First-principles data

Compound, Theory, Remark, Relative energy vs. the P3m1 polymorph [meV/atom]
B1 CSi, r2SCAN+rVV10, doubtful: it includes the strain energy of another functional's geometry, -65.59